At the r2SCAN+rVV10 level, the (112̄) surface plane of InSn₁₆(BF₄)₇F₂₈ in Cm (remark: perhaps lowered by a distortion) shows an E_surf of 0.30 J/m².
At the r²SCAN level, La₁₂Ni₆Ge in Im3̄ shows a magnetic moment per atom of 0.00 μ_B/atom.
According to r2SCAN+rVV10, the (011) surface plane of Cs₅P₂I₂ in Cmce (remark: perhaps lowered by a distortion) has an E_surf of 0.23 J/m².
At the r²SCAN level, Gd₃FeO₆ in Cmc2₁ (remark: the magnetic order is undecided) shows a largest local moment of 6.86 μB, a magnetic polarization J of 0.76 T and an energy of the lowest non-ferromagnetic order relative to the ferromagnetic state of -15 meV per magnetic atom.
At the HSE06 level, SrB2O4 in Pbcn shows an enthalpy of formation of -2.81 eV atom⁻¹.
According to r²SCAN, the (001) surface plane of HfSeI in P4₂/mmc has an E_surf of 0.20 J/m².
According to r²SCAN, the (11-22) surface of Ta2Be3Al in P63/mmc has an E_surf of 2.81 J/m².
At the r²SCAN level, the (010) surface of Ga5As3Te3 in Pmm2 (remark: on the GaTe side of (010), next to Ga) shows a dissociation barrier of adsorbed CH₄ (r2SCAN) of 1.67 eV, a r2SCAN E_act for surface dissociation of CH₄ (gas-phase initial state) of 1.568 eV and a TS energy for CH₄ bond scission calculated with the r2SCAN meta-GGA of 1.57 eV.
According to r²SCAN, MgGeSb₂ in I4̄2d has an enthalpy of formation of -0.14 eV atom⁻¹.
According to r²SCAN, MgZn₂S₃ in Cmc2₁ has an ε∞ (r2SCAN) of 4.76.
At the HSE06, as a correction to r2SCAN level, the (100) surface plane of Sr₃Al₂O₆ (tristrontium aluminate) in I4/mmm shows an IP (HSE06) of 4.67 eV and an electron affinity (EA) from the HSE06 hybrid functional of 0.99 eV.
At the r²SCAN level, YGa in Cmcm shows a largest local moment of 0.10 μB, a magnetic polarization J of 0.06 T, a magnitude of the spin polarization at the Fermi level of 42 % and an energy of the lowest non-ferromagnetic order relative to the ferromagnetic state of 11 meV per magnetic atom.
According to r²SCAN, GaAlSb₂ in R3m has an ε∞ (r2SCAN) of 12.69.
At the r²SCAN level, Ti₂TaC₃ in C2/c shows an enthalpy of formation of -0.95 eV atom⁻¹.
At the r2SCAN+rVV10 level, Cs₂CaH₄ in I4/mmm shows a D_calc of 3.24 g/cm^3, a signed distance to the hull of all other phases (positive above) of -3 meV atom⁻¹ and a cohesive energy (E_coh) of 2.35 eV atom⁻¹.
At the r²SCAN level, the (101̄) surface plane of Hf₆N₅ in C2/m shows a WF of 2.70 eV.
At the r²SCAN level, the (101̄1) surface plane of Mg₅NbRh₆ in P3̄m1 shows an E_surf of 1.94 J/m².
According to r2SCAN+rVV10, the (101) surface of YNi2Ga in Pnma (no spin) has a WF of 3.09 eV.
According to r²SCAN, Ba3Al2P4 in Pnma has a hole effective mass in the heaviest direction of 1.99 m0, an energy separation to the next band at the valence band maximum of 0.13 eV, a minimum splitting between the top two valence bands near the VBM of 0.00 eV and an absolute VBM offset between spin channels of 0.00 eV.
At the r²SCAN level, the (511) surface plane of Ca₃Au₃In in Pnma shows an E_surf of 0.82 J/m².
According to r²SCAN, CuAlP₂S₆ in P2₁/c has a magnetic moment per atom of 0.00 μ_B/atom.
According to r²SCAN, Nb₂SiC in P6₃/mmc has an enthalpy of formation of -0.61 eV atom⁻¹.
According to r2SCAN+rVV10, La2AuIn3 in Pmm2 has a shear modulus μ of 37 GPa and an elastic modulus (E) of 94 GPa.
At the r2SCAN+rVV10 level, Y2GaSi in P21/m shows an enthalpy of formation of -0.88 eV atom⁻¹.